HSE06 run on ZrTa2 (Fd-3m), H_i^× defect, 24-atom cell, Ta-rich (remark: doubtful: it includes the strain energy of another functional's geometry) finished: formation energy = -1.39 eV
r2SCAN run on Fe6Pt5Ni (Immm), neutral Pt vacancy (site 3 of 3), 36-atom cell, from the pure elements (remark: doubtful: it includes the strain energy of another functional's geometry) finished: formation energy = 2.04 eV
HSE06 run on Y3PtAuAgIn3 (P3), Ag_In^× defect, 27-atom cell, from the pure elements (remark: doubtful: it includes the strain energy of another functional's geometry) finished: formation energy = 0.74 eV
rev-vdW-DF2 run on CuCo2Te4 (I41/amd), Cu_i^× defect, 28-atom cell, from the pure elements (remark: doubtful: it includes the strain energy of another functional's geometry) finished: formation energy = 0.88 eV
MACE-MPA-0 (machine-learned potential) run on NaAcTe2 (R-3m), neutral Ac interstitial, 28-atom cell, from the pure elements (remark: doubtful: a label or description may not fit the structure that was computed) finished: formation energy = 0.51 eV
MACE-MPA-0 (machine-learned potential) run on BaNb2O6 (C2/m), Cu_i^× defect, 27-atom cell, from the pure elements finished: formation energy = 2.09 eV
r²SCAN+D3(BJ) run on Ag2ZnSiTe4 (I-42m), V_Te^× defect, 32-atom cell, from the pure elements finished: formation energy = 2.09 eV
r2SCAN run on RaCoTeO6 (P312), O_i^× defect, 27-atom cell, from the pure elements finished: formation energy = 2.10 eV